Computed values

| formula | space group | case | theory | remark | result |
|---|---|---|---|---|---|
| baddeleyite-type HfO<sub>2</sub> | - | Sr–W defect pair (Sr<sub>Hf</sub>–W<sub>Hf</sub>), charge -1, spin 1/2, about C1 symmetry, nucleus: Hf with 7 O at 2.03 to 2.24 Å, 3.55 Å from the atom with the most spin | HSE06 hybrid DFT | hardly checked against measurements for such a metal; the isotropic part lacks core polarization | ¹⁷⁷Hf HFC principal value A<sub>ii</sub> (lowest in magnitude) 5.54 MHz; ¹⁷⁷Hf HFC principal value A<sub>ii</sub> (second largest in magnitude) 5.84 MHz; largest-magnitude principal value of the ¹⁷⁷Hf hyperfine tensor 6.87 MHz |
| NH<sub>2</sub>/NH-terminated β-Si<sub>3</sub>N<sub>4</sub>(0001) (6.0 NH<sub>2</sub> nm⁻², 6.0 NH nm⁻²) | - | band of the wag of CH2 bonded to two C (mixed with the C-C stretch of CH2 bonded to two C; C-C stretch of CH bonded to two C and Ru; the lower in wavenumber of 2 such; one mode per cell) at the reacting site after the step Ru(chd)(CO)3 → Ru(chd)(CO)2* + CO (chd = 1,3-cyclohexadiene), lateral cell size 1.5 nm² | r2SCAN+rVV10 | such values missed their lab check in r2SCAN+rVV10; the product may have lower forms | harm. freq. 1268 cm^-1 |
| HfNI<sub>3</sub>(ads) → HfI<sub>3</sub>(ads) + N(ads) on HfN(100) (Hf/N termination) | - | - | rev-vdW-DF2 | this method missed its lab check; further bonds break past the saddle | activation energy (E<sub>a</sub>) relative to the adsorbed reactant state 3.33 eV |
| bilayer of GaSe-type Ga2SeTe (Te-Ga-Ga-Se from the bottom) on SnSe2 sliding from AbC AbbA to AbC BccB stacking | - | site letters run upward, cations lowercase and anions uppercase, layers constrained to equal in-plane lattice constants | r2SCAN+rVV10 | not checked against measurements; rough, as the gap is nearly or fully closed | change in the electrostatic potential jump, upper minus lower vacuum 45.7 mV; 2D ferroelectric polarization (half the magnitude of the out-of-plane dipole change per area on switching) 0.202 pC/m; interlayer binding energy (in AbC AbbA stacking) 15.94 meV/Å²; sliding energy barrier per cell from AbC AbbA stacking 18.24 meV per unit cell; ΔE<sub>slide</sub>/A out of AbC AbbA stacking 1.409 meV/Å²; sliding barrier out of AbC BccB stacking 16.58 meV per unit cell |
| monoclinic ZrO2 | P21/c | N on O's site next to Y on Zr's site, in its lowest form at each charge | DD-r2SCAN | not checked against measurements | Ω<sub>rel</sub> for q = +4 with E<sub>F</sub> at the valence-band maximum 17.2 Å^3; V<sub>rel</sub> (q = +4, E<sub>F</sub> = CBM) 18.4 Å^3; rate of change of the formation energy with equibiaxial tensile strain in (001), charge +4, Fermi level at the top of the valence band -126 meV/%; linear coefficient of E<sub>f</sub>(ε) for uniaxial stress in the [100] direction, ε > 0 in tension, charge state +4, ε<sub>F</sub> at the VBM -36 meV/% |
| GaAlAs2 (P-4m2) with C on 1.56% of the As sites (3.4×10²⁰ cm⁻³) | - | ordered alloy, periodic array of neutral dopants, at the undoped r2SCAN lattice, no spin-orbit coupling | LAK on r2SCAN geometries | not checked against measurements | E<sub>V</sub> − E<sub>F</sub> 0.115 eV; E<sub>C</sub> − E<sub>F</sub> 1.902 eV |
| amorphous TiSi2O6 | - | one CO molecule, at one cell's lowest site, centred 2.62 Å from the nearest atom of the undisturbed glass, closest contact C to Ti 2.60 Å, at rest | r2SCAN+rVV10 | a learned potential made the glass; bonds of the glass change; counted from a lower form of the glass | q<sub>Bader</sub>(molecule) 0.00 e; bond length of the molecule 1.133 Å; maximum atomic displacement of the glass 0.55 Å; glass strain energy 0.17 eV |
| alpha-quartz SiO2 | P3221 | C on Si's site next to Zr on Si's site, charge -1, spin 1/2, about C1 symmetry, nucleus: Si with 4 O at 1.61 to 1.63 Å, 2.57 Å from the atom with the most spin | HSE06 hybrid DFT | a lower, rearranged state exists; the isotropic part lacks core polarization | ²⁹Si A-tensor principal component of least magnitude -5.51 MHz; median-magnitude eigenvalue of A(²⁹Si) -5.71 MHz; ²⁹Si HF tensor principal value A<sub>ii</sub> (largest in magnitude) -9.74 MHz |
| Fe(110) with an adatom | - | added Fe atom (originally bonded to 4 Fe) carrying 2 Cl and 1 py (py = pyridine), 1.44 nm² cell | r2SCAN+rVV10 | a state may be metastable | Fe Bader charge 0.73 e; combined Bader charge of the ligands -2.47 e; Δz of the Fe atom (positive outward) 0.16 Å; smallest bond length linking the iron atom to the surface 2.38 Å; remaining back-bond count of the Fe atom to the surface 4 |
| CH₃C(CH₂)NCCH₃* → CH₃CNC(CH₂)CH₂* + H* step on the (101) face of Al/Cu-terminated θ-CuAl₂ | - | - | harmonic transition-state theory on r2SCAN+rVV10//rev-vdW-DF2 | the same calculation in rev-vdW-DF2 missed its lab check on barriers | log10(k<sub>f</sub>/s⁻¹) at 200 °C 4.0; log10(k<sub>f</sub>/s⁻¹) at 300 °C 5.6; log10(k<sub>f</sub>/s⁻¹) at 400 °C 6.8; log10 of the reverse rate constant in s⁻¹ at 300 °C, per site at unit coverages 4.4 |
| gaseous ZnHPh | - | name: hydrido(phenyl)zinc | binary-encounter-Bethe (BEB) theory on Hartree-Fock orbitals with an ωB97M-V threshold | this method missed its lab check | peak electron-impact TICS 15.7 Å² |
| B1 MgO | - | Nb-for-Mg substitution (Nb<sub>Mg</sub>), charge +2, spin 1/2, about D4h symmetry, nucleus: Nb with 6 O at 2.00 to 2.09 Å, part of the defect and with the most spin | PBEsol on HSE06 geometries | not checked against measurements | eQV_zz/h of the ⁹³Nb nucleus -30.2 MHz |